Calculated properties

[transition-state theory on r²SCAN+rVV10] amorphous SiO2, reaction Si-O + H2S → Si-SH + H-O of one molecule with one Si-O bond, at one 1.62 Å bond picked as typical, with the attacked Si bonded to 4 O, and the leaving O to 2 Si at an angle of 142° to the bond (remark: not checked against measurements; a learned potential made the glass; may be several orders of magnitude too high; no tunnelling or back reaction): log10 of the rate constant in s⁻¹ (once the molecule is beside the bond, 25 °C) = -27.3, log10 of the rate per bond in s⁻¹ (in equilibrium with the gas at 1 bar, 25 °C) = -29.8
[DFT-r2SCAN] non-crystalline In-Ga oxide of metal composition In:Ga = 1:1, O atom (bonded to 1 In and 2 Ga; 3.08 Å from the defect) at an O vacancy (charge +2; the missing O was bonded to 3 In and 1 Ga; nearest metals In at 2.2 Å, Ga at 2.3 Å, In at 2.5 Å, In at 2.6 Å and Ga at 3.8 Å) (remark: not checked against measurements; a learned potential made the glass; without the cell's charged background, about 0.2 eV higher per unit of positive charge; with the core hole its sign may differ): initial-state O 1s binding-energy shift (relative to its element's mean in the defect-free film) = -0.14 eV, initial-state O 1s binding-energy shift (relative to the same atom without the defect) = 0.14 eV
[r²SCAN+rVV10//rev-vdW-DF2] reaction Si(CH3)(N(C(CH3)(NCH3))(CH3))* → Me-amd* + SiCH3* on Ru(0001), Me-amd: N,N'-dimethylacetamidinate (remark: not checked against measurements): reaction energy (each species adsorbed separately) = -0.26 eV
[PBE0-D3(BJ)/SMD//B3LYP-D4] H2O + SiHBr(SiH3)2 reaction yielding HBr + SiH(OH)(SiH3)2 in water, undissociated molecules at 1 mol/L in pure water, no explicit solvent (remark: checked against only a few measurements): Gibbs energy of reaction at 25 °C = 26.2 kJ/mol
[LAK on r²SCAN geometries] non-crystalline In-Zn oxide of metal composition In:Zn = 1:1, In atom (bonded to 5 O; 3.00 Å from the defect) at an O vacancy (charge 0; the missing O was bonded to 1 In and 3 Zn; nearest metals Zn at 1.5 Å, Zn at 1.7 Å, Zn at 1.7 Å, Zn at 2.7 Å and In at 3.0 Å) (remark: such values missed their lab check, which had only other elements; a learned potential made the glass; it may ionize in a larger cell; includes a lasting rearrangement of the glass): quadrupole coupling C_Q of ¹¹⁵In = 161 MHz
[rev-vdW-DF2//r²SCAN+rVV10] amorphous Si2N2O with 1.7 NH2, 3.4 OH and 3.4 NH per nm², reaction N-H* + BCl3 → N-BCl2* + HCl, 1.18 nm² cell (remark: r2SCAN+rVV10 missed its lab check on barriers; includes a surface proton's move; its edge-sharing tetrahedra may be unusually reactive; one patch of a glass that a learned potential made; the slab has a lower form): activation barrier (from the adsorbed state) = 0.72 eV
[DFT-r2SCAN] Ga2O3 [C2/m], β-gallia-type structure, axes b < c < a, β = 104°, in compression along [010], other stresses relaxed (remark: past the first instability in r2SCAN): lowest phonon frequency (over a small supercell's wavevectors without the translations, negative if imaginary, at 12% compressive strain) = 2.59 THz, lowest phonon frequency (over a small supercell's wavevectors without the translations, negative if imaginary, at 20% compressive strain) = -4.48 THz, lowest phonon frequency (over a small supercell's wavevectors without the translations, negative if imaginary, at 30% compressive strain) = -10.04 THz
[r²SCAN+rVV10] short-circuited metal-ferroelectric-metal capacitor of P4mm PbTiO3(001) with RuO2-terminated SrRuO3(001) as the metal, 17 cation planes thick, ending in PbO, at -3% biaxial strain, cubic perovskite SrRuO3 strained to fit the film, abrupt single-domain model, at the interface that the polarization points away from (remark: not checked against measurements): areal density of contacts from the film's O to the electrode's Ru = 7.1 per nm², shortest length of contacts from the film's O to the electrode's Ru = 1.91 Å, mean length of contacts from the film's O to the electrode's Ru = 1.91 Å
[r²SCAN+rVV10//rev-vdW-DF2] CH3C(CH)(CH3)N* dissociation to CH3C(CH)CH3* + N* over the hexagonal MoSi2(10-11) surface with Si termination (remark: not checked against measurements): reaction energy (each species adsorbed separately) = 0.57 eV
[LAK on r²SCAN geometries] amorphous InGaZnO_x (In/Ga/Zn molar ratio 1/3/6), O atom (bonded to 1 Ga and 3 Zn; 1.67 Å from the defect) at an O vacancy holding two H (charge +2; as one H on metal and a hydroxyl; the missing O was bonded to 1 Ga and 3 Zn; nearest metals Ga at 1.7 Å, Zn at 2.0 Å, Zn at 2.1 Å, Zn at 2.4 Å and Ga at 3.3 Å) (remark: such values missed their lab check; a learned potential made the glass; includes a lasting rearrangement of the glass): quadrupole coupling C_Q of ¹⁷O = -2.16 MHz
[optB88-vdW//rev-vdW-DF2] CH3NH_ads → CH3N_ads + H_ads on aluminum-terminated Al3Ta(110) (remark: not checked against measurements): reaction energy (each species adsorbed separately) = 0.29 eV
[r²SCAN+rVV10] hydroxylated m-HfO2(001) [7.6 bridging OH nm⁻², 5.7 OH nm⁻² → Cl], reaction OH(surface) + 1/2 Cl2(g) → Cl(surface) + 1/2 O2(g) + 1/2 H2(g), 1.05 nm² cell (remark: not checked against measurements): mean reaction energy (from zero up to this coverage) = 1.60 eV
[optB88-vdW//r²SCAN+rVV10] clean W(110), tetrakis(dimethylamido)zirconium adsorbed, 1.13 nm² cell (remark: not checked against measurements): molecular adsorption energy (negative if bound) = -3.51 eV
[ωB97M-V//ωB97X-D3(BJ)] intermediate formed when RhCl(CO)2 undergoes gas-phase ligand exchange with AlI3 to yield RhI(CO)2 and AlClI2, singlet, with both the old and the new bonds (remark: not checked against measurements): enthalpy at 298 K relative to the separated reactants = -208.2 kJ/mol
[HSE06 on r²SCAN geometries] amorphous InGaZnO_x (In/Ga/Zn molar ratio 4/1/1), In atom (bonded to 6 O; 3.23 Å from the defect) at an O vacancy holding one H (charge -1; as H on metal; the missing O was bonded to 4 In; nearest metals Ga at 1.7 Å, In at 1.7 Å, In at 1.8 Å, In at 3.2 Å and Zn at 3.6 Å) (remark: such values missed their lab check, which had only other elements; a learned potential made the glass; it may ionize in a larger cell; metals trap two of the electrons, and in HSE06 such forms are almost never as stable as charge +1): quadrupole coupling C_Q of ¹¹⁵In = -194 MHz
[B2GP-PLYP-D3(BJ)//ωB97X-D3(BJ)] gaseous SiO2, name: silicon dioxide (remark: not checked against measurements): vertical electron affinity = 1.43 eV, adiabatic electron affinity = 1.99 eV, anion vertical detachment energy = 2.71 eV
[harmonic transition-state theory on r²SCAN+rVV10//rev-vdW-DF2] the reaction MoO(NH)Cl2* + H* → MoO(NH)Cl* + HCl* on Mo/N-terminated β-Mo2N(001) (remark: the same calculation in rev-vdW-DF2 missed its lab check on barriers; the program warned about an electronic state; only an estimate, as no saddle converged): log10 of the forward rate constant in s⁻¹ (200 °C, per site at unit coverages) = -13.0, log10 of the forward rate constant in s⁻¹ (300 °C, per site at unit coverages) = -8.3, log10 of the forward rate constant in s⁻¹ (400 °C, per site at unit coverages) = -4.9, log10 of the backward rate constant in s⁻¹ (300 °C, per site at unit coverages) = 12.0
[transition-state theory on RPBE//r²SCAN+rVV10] adsorbate-free TiN(100), reaction MoF6 → MoF5* + F* (dissociative adsorption), 1.16 nm² cell (remark: r2SCAN+rVV10 missed its lab check on barriers; a higher saddle may lie on the way; a structure isn't fully relaxed; its electronic state is in doubt; the path was followed in a higher electronic state): log10 of the rate constant of crossing the barrier in s⁻¹ (from the adsorbed state, 100 °C) = 0.7, log10 of the rate constant of crossing the barrier in s⁻¹ (from the adsorbed state, 200 °C) = 3.1, log10 of the rate constant of crossing the barrier in s⁻¹ (from the adsorbed state, 300 °C) = 4.6, log10 of the rate constant of crossing the barrier in s⁻¹ (from the adsorbed state, 400 °C) = 5.7
[HSE06 on r²SCAN+rVV10 geometries] monoclinic (P21/c) HfO2 with Ti on 6.25% of the cation sites, clamped to the polar phase's (111) plane at +1% biaxial strain, in its own lowest orientation, one quasi-random Hf30Ti2O64 cell (remark: not checked against measurements; the monoclinic phase is strongly distorted): energy relative to the polar Pca21 film = 0.6 meV per formula unit
[r²SCAN+rVV10] organosilicate glass (SiCOH) with CH3/Si = 2/3 (Si27C18O45H54 model), reaction Si-O + H2O → Si-OH + H-O of one molecule with one Si-O bond, at one 1.61 Å bond picked as typical, with the attacked Si bonded to 4 O, and the leaving O to 2 Si at an angle of 145° to the bond (remark: not checked against measurements; the glass is a bond-switching model): energy of the molecule beside the bond before it reacts (relative to the free gas and the empty glass) = -0.48 eV
[HSE06 ΔSCF on r²SCAN+rVV10 geometries] hydroxylated monoclinic ZrO2(-111), with 4.5 bridging OH per nm², C atom (in C3H7Cl2Si; bonded to 2 H, C and Si) of reacted Si(nPr)Cl3 (split into C3H7Cl2Si (on O and Zr) and Cl (on Zr)), coverage 0.75 per nm² (remark: not checked against measurements; other products may be lower): core-level C 1s binding-energy shift (relative to C bonded to 2 H, C and Si in gaseous Si(nPr)Cl3) = -2.07 eV
[RPBE//rev-vdW-DF2] elementary step NH3* → NH2* + H* over Mo(110) in the presence of 1.1 adsorbed PhEt molecules per nm², 1.75 nm² cell, PhEt: ethylbenzene (remark: not checked against measurements): reaction energy (each species adsorbed separately) = -0.68 eV
[ωB97X-D3(BJ)] gaseous Fe(C4H6)(CO)3⁻, doublet, rearranged, anion of: (butadiene)tricarbonyliron: shortest Fe-C distance = 1.771 Å
[optB88-vdW//r²SCAN+rVV10] non-crystalline Si3N4 with 4.3 surface NH2 and 4.3 surface NH per square nanometer, reaction N-[C3H7Cl2Si]* + Hf(NMe2)4 → N-Hf(NMe2)3* + [C3H7Cl2Si]NMe2 (Hf(NMe2)4 = tetrakis(dimethylamido)hafnium) at a full inhibitor layer of trichloro(propyl)silane (bound by Si(nPr)Cl3 + H* → SiC3H7Cl2* + HCl; 2.6 per nm²), less one molecule per cell,, 1.16 nm² cell (remark: not checked against measurements; a higher saddle may lie on the way; from a constrained structure, not a true saddle; its edge-sharing tetrahedra may be unusually reactive; one patch of a glass that a learned potential made; the slab has a lower form): transition-state energy (relative to the separated reactants) = 2.05 eV, activation barrier (from the adsorbed state) = 2.92 eV
[r²SCAN+rVV10] fluorinated (-111) facet of m-ZrO2 carrying 18.0 F per square nanometre, reaction Zr* + 4 F* → Zr vacancy + ZrF4(g) at a top Zr atom (originally bonded to already come out onto the surface, 6.4 Å from its site, and has 6 F), in a rebuilt form of the surface, 1.33 nm² cell (remark: not checked against measurements; the surface has many rebuilt forms, and lower ones may exist; the surface is metastable, as it has a lower form): desorption energy of the etch product = 2.53 eV
[binary-encounter-Bethe (BEB) theory on Hartree-Fock orbitals with an ωB97M-V threshold] gaseous AsF2, name: arsenic difluoride (remark: not checked against measurements): peak total electron-impact ionization cross section = 4.95 Å², electron energy at the peak of the ionization cross section = 96 eV
[RPBE//rev-vdW-DF2] reaction Ni(iPr-dad)* + O* → Ni(CH3CH(CH3)NCHCHNC(CH3)CH3)* + OH* on Ni(111), iPr-dad: 1,4-diisopropyl-1,4-diazabutadiene: activation barrier from the separately adsorbed reactants = 1.06 eV
[DFT (LDA)] wurtzite GaN with Sc on 16.7% of the cation sites, with the dopants confined to every second basal plane, stress-free, Ga40Sc8N48 cell, single domain (remark: not checked against measurements): elastic constant C11 = 322 GPa, elastic constant C12 = 139 GPa, elastic constant C13 = 117 GPa, elastic constant C33 = 324 GPa, elastic constant C44 = 80 GPa
[rev-vdW-DF2] solid Ga(iPr-amd)3, molecular crystal, space group R3, 1 formula unit per primitive cell, hypothetical packing copied from the In analogue, an ordered model of a disordered crystal: mean Ga-N bond length = 2.102 Å, shortest intermolecular C-H contact = 2.85 Å, shortest intermolecular C-C contact = 3.42 Å, shortest intermolecular H-H contact = 2.34 Å
[r²SCAN-D4//ωB97X-D3(BJ)] I⁻ production by DEA to gas-phase HfOI2 with HfOI as the neutral fragment (remark: not checked against measurements): thermochemical threshold energy at 0 K = 0.59 eV
[r²SCAN+rVV10] gadolinium-doped ZrO2 in the polar Pca2_1 phase, Gd on 12.5% of cation sites with compensating V_O on 3.12% of O sites, stress-free, one quasi-random Zr28Gd4O62 cell (remark: a more distorted form of the stress-free polar phase is lower): effective coordination number of Gd = 6.9, mean bond length of Gd = 2.330 Å, effective coordination number of Zr = 6.5, mean bond length of Zr = 2.137 Å, effective coordination number of O = 3.3, mean bond length of O = 2.150 Å
[ωB97M-V//ωB97X-D3(BJ)] InCl(AsH3)⁺ formation from gaseous InCl2(AsH3)⁺ by neutral loss of Cl (remark: not checked against measurements): dissociation energy at 0 K = 3.42 eV